DFT results

Crystal, Space group, System, Method, Remark, Result
(010) Mo3W2Ta3 surface, No. 71, d_slab = 4.5 Å, DFT-HSE06, -, density of states within about 0.2 eV of the Fermi level 0.859 states/eV per atom
CsNaSb, I4/mmm, -, optPBE-vdW, -, density of states within about 0.2 eV of the Fermi level 0.168 states/eV per atom
(001) Ni7Zr2 surface, No. 12, d_slab = 17.9 Å, DFT-PBEsol, -, density of states within about 0.2 eV of the Fermi level 1.003 states/eV per atom
(100) CoMgGe surface, No. 129, d_slab = 13.4 Å, DFT-r2SCAN, -, density of states within about 0.2 eV of the Fermi level 0.726 states/eV per atom
(100) Ga2CuLaMg surface, No. 119, d_slab = 8.5 Å, DFT-PBEsol, -, density of states within about 0.2 eV of the Fermi level 0.502 states/eV per atom
(110) AlInPd2 surface, No. 123, d_slab = 8.6 Å, HISS, -, density of states within about 0.2 eV of the Fermi level 0.287 states/eV per atom
(010) orthorhombic CoSe2 surface, -, d_slab = 14.3 Å, DFT-HSE06, -, density of states within about 0.2 eV of the Fermi level 0.305 states/eV per atom
(110) AlAg4Au5 surface, No. 123, d_slab = 8.3 Å, r2SCAN+rVV10, doubtful, density of states within about 0.2 eV of the Fermi level 0.236 states/eV per atom
(100) Ga2In2Mg7 surface, No. 12, d_slab = 3.4 Å, DFT-r2SCAN, -, density of states within about 0.2 eV of the Fermi level 0.588 states/eV per atom
(110) Co2NbSc surface, No. 123, d_slab = 8.6 Å, MGGAC, -, density of states within about 0.2 eV of the Fermi level 0.610 states/eV per atom; spin polarisation near the Fermi level 20.32 %; largest spin moment on one atom 1.405 μB
(010) Ni3Y2B6 surface, No. 65, d_slab = 8.6 Å, DFT-r2SCAN, -, density of states within about 0.2 eV of the Fermi level 0.509 states/eV per atom
(10-10) NiCo5Fe6 surface, No. 164, d_slab = 3.4 Å, DFT-HSE06, doubtful, density of states within about 0.2 eV of the Fermi level 0.226 states/eV per atom; spin polarisation near the Fermi level 4.77 %
(11-20) hcp Au surface, No. 194, d_slab = 8.5 Å, DFT-HSE06, doubtful, density of states within about 0.2 eV of the Fermi level 0.157 states/eV per atom
TaZrTiSe6, No. 146, -, MGGAC, -, density of states within about 0.2 eV of the Fermi level 0.427 states/eV per atom
(111) Ni2Si surface, No. 225, d_slab = 9.1 Å, DFT-r2SCAN, -, density of states within about 0.2 eV of the Fermi level 0.464 states/eV per atom
(110) VNb4C5 surface, No. 12, d_slab = 5.9 Å, DFT-PBEsol, -, density of states within about 0.2 eV of the Fermi level 0.539 states/eV per atom
CrMo, -, "(110)-cut slab, roughly 10 Å in thickness, outermost Cr sites occupied by Ti", DFT-HSE06, -, density of states within about 0.2 eV of the Fermi level 0.420 states/eV per atom
(10-10) Al3RhMg3Si2 surface, No. 189, d_slab = 17.4 Å, DFT-r2SCAN, -, density of states within about 0.2 eV of the Fermi level 0.323 states/eV per atom
HfNbPd, P4/nmm, "(100) surface, 5.1 Å film", DFT-PBEsol, -, density of states within about 0.2 eV of the Fermi level 1.064 states/eV per atom
Sn2TaS6, No. 12, -, DFT-r2SCAN, -, density of states within about 0.2 eV of the Fermi level 0.176 states/eV per atom
V2Ti, -, "(10-10)-cut slab, roughly 13 Å in thickness, outermost V sites occupied by Nb", DFT-HSE06, -, density of states within about 0.2 eV of the Fermi level 1.053 states/eV per atom
(11-20) ZnCuPt2 surface, No. 166, d_slab = 8.3 Å, DFT-PBEsol, -, density of states within about 0.2 eV of the Fermi level 0.543 states/eV per atom
(101) Cu2MoTi3 surface, No. 123, d_slab = 11.8 Å, vdW-DF3-opt1, -, density of states within about 0.2 eV of the Fermi level 1.288 states/eV per atom
(001) Sn2Nb surface, No. 139, d_slab = 18.5 Å, HSEsol, -, density of states within about 0.2 eV of the Fermi level 0.372 states/eV per atom